α-cristobalite SiO2(101) surface with 4.9 single silanol groups per nm², band of the Si-O stretch of O bonded to Hf and Si (mixed with the Hf-O stretch of O bonded to Hf and Si; one mode per cell) at the reacting site before the step O-HfCl3* + H2O2 → O-HfCl2(OOH)* + HCl (earlier: HfCl4 binds at O-H and loses Cl as HCl), slab model with a cell area of 1.6 nm² by r2SCAN+rVV10 -> mean length of the stretching bonds 1.620 Å, Cartesian force constant between the bond's two atoms (along the bond) 23.5 eV/Å², share of the named motion in the band 54 %